DFT results

Formula	System	Method	Remark	Result
CCHC_ads on iridium (100)	-	r2SCAN+rVV10//rev-vdW-DF2	the same calculation in rev-vdW-DF2 missed its lab check	formation energy ΔEf with respect to gaseous CH4 and H2 4.09 eV
Ga vacancy near the interface of Al2O3 on In0.5Ga0.5As(001) with As surface termination	2.4 Å into the In0.5Ga0.5As from interface 2, the lower As-terminated (001) face of In0.5Ga0.5As against Al2O3, at a site bonded to 4 As, Fermi level at the VBM of In0.5Ga0.5As, against α-Ga	HSE06 hybrid DFT	one site in one model; not converged with the cell's size; a hybrid's energy for a metal is a doubtful reference; not checked against measurements	formation energy of the defect with charge q = -2 4.27 eV; formation energy of the defect with charge q = -3 5.01 eV
CH2C(O)CHCCCH_ads on rhodium (100)	-	RPBE//rev-vdW-DF2	the same calculation in rev-vdW-DF2 missed its lab check	E_form (ref. CH4(g), H2O(g), H2(g)) 8.37 eV
Al(C2H5)Cp adsorbed on Al/Ru-terminated RuAl(110)	-	RPBE//rev-vdW-DF2	the same calculation in rev-vdW-DF2 missed its lab check; an adsorbate's ring lies on the surface, and has nearly left its metal; some starts fell apart, so it may be short-lived	formation energy with Al(s), CH4(g) and H2(g) as reference states 6.83 eV
As vacancy near the HfO2/In-terminated InAs(001) interface	1.9 Å into the InAs from interface 1, the upper cation-terminated (001) face of InAs against HfO2, at a site bonded to 4 In, Fermi level at the VBM of InAs, against grey As	HSE06 hybrid DFT	one site in one model; includes a wider rearrangement of the stack; not converged with the cell's size; not checked against measurements	formation energy of the defect with charge q = -1 3.36 eV; formation energy of the defect with charge q = -3 5.53 eV
N(CH3)2 adsorbate on Si-terminated Mo3Si(110) bearing 8.9 C atoms nm⁻²	slab cell with a surface area of 1.35 nm²	rev-vdW-DF2	this method missed its lab check on clean surfaces; the surface itself rearranges; may include a further rebuilding of the surface	E_form (ref. CH4(g), NH3(g), H2(g)) 0.52 eV; E_ads − E_ads(clean surface), positive if weaker -0.45 eV
interstitial O in amorphous InGaZnO4 (cooling rate of 3 × 10¹² K/s)	at a site where it rests at charge 0 as a peroxide ion, with O bonded to In at 2.19 Å, In at 2.22 Å, Zn at 2.26 Å, and O bonded to Ga at 2.10 Å, Zn at 2.11 Å, Fermi level at the conduction band minimum, against ½O2	r2SCAN meta-GGA	a learned potential made the glass; not checked against measurements, and a related check on crystals missed; one site in one model	formation energy at charge -2 -1.07 eV
atomic H adsorbed on Al/Co-terminated CoAl(110) precovered with 14.3 Al per nm²	0.91 nm² cell	r2SCAN+rVV10//rev-vdW-DF2	the same calculation in rev-vdW-DF2 missed its lab check on clean surfaces; the slab's lower magnetic state isn't used	energy of formation from H2(g) -0.48 eV; E_ads − E_ads(clean surface), positive if weaker 0.37 eV
Al* on Ru(0001) with 13.2 pre-adsorbed Al* per nm²	slab cell with a surface area of 1.59 nm²	RPBE//rev-vdW-DF2	the same calculation in rev-vdW-DF2 missed its lab check on clean surfaces; the surface itself rearranges; the search may have missed a lower arrangement of the layer	E_f vs. bulk Al -0.62 eV
Ni(CH2CHCH2)Cp adsorbed on Ni/Si-terminated NiSi(111) precovered with 5.2 Cl per nm²	slab cell with a surface area of 1.16 nm²	r2SCAN+rVV10//rev-vdW-DF2	the same calculation in rev-vdW-DF2 missed its lab check on clean surfaces; the search may have missed a lower arrangement of the layer	formation energy against Ni(CH2CHCH2)Cp(g) -0.73 eV
vacant O site near the boundary between non-crystalline HfO2 and non-crystalline In2O3	z = 0.6 Å into a-In2O3 (z = 0 at interface 1), bonding neighbors: 1 Hf, 2 In, EF = 0 at the a-In2O3 VBM, O2 molecules as chemical potential reference	HSE06 hybrid DFT	one site in one model; not checked against measurements	formation energy of the defect with charge q = +1 1.02 eV; formation energy of the defect with charge q = 0 2.92 eV
N on O's site near the interface of SiO2 on the polar faces of Al0.25Ga0.75N	2.5 Å into the amorphous SiO2 from interface 2, the N face, (000-1), of Al0.25Ga0.75N against SiO2, at a site bonded to 2 Si, Fermi level at the VBM of Al0.25Ga0.75N, against N2 molecules and O2 molecules	HISS	one site in one model; includes a wider rearrangement of the stack; not converged with the cell's size; not checked against measurements	formation energy of the defect with charge q = +2 2.14 eV
NH2NH adsorbed on Mo(321) precovered with 3.6 N(CH3)2 per nm²	1.11 nm² cell	RPBE//rev-vdW-DF2	the same calculation in rev-vdW-DF2 missed its lab check on clean surfaces	formation energy ΔEf with respect to gaseous NH3 and H2 1.35 eV; E_ads − E_ads(clean surface), positive if weaker 0.82 eV
SiCH3 adsorbed on Al/Cu-terminated θ-CuAl2(101)	-	RPBE//rev-vdW-DF2	the same calculation in rev-vdW-DF2 missed its lab check	E_form (ref. CH4(g), SiH4(g), H2(g)) 0.49 eV
atomic P adsorbed on Mo/Si-terminated tetragonal MoSi2(110)	-	rev-vdW-DF2	this method missed its lab check	formation energy ΔEf with respect to gaseous PH3 and H2 -1.73 eV
H interstitial near the nitrided SiO2/4H-SiC interface on the polar faces	0.2 Å into the amorphous SiO2 from interface 2, the C face, (000-1), of 4H-SiC against nitrided SiO2, bonded to 1 N at charge +1, bonded to 1 C at charge -1, Fermi level at the VBM of 4H-SiC, against H2 molecules	HISS	one site in one model; not checked against measurements	formation energy of the defect with charge q = +1 -1.94 eV